Co5 Ir1 in No. 189, sheared by +1.2% between the [1-100] and [0001] axes by r²SCAN -> net magnetization 1.62 Bohr magnetons per atom
In1 Na1 Se2 in No. 122 by HSE06 -> E_f -0.96 eV/atom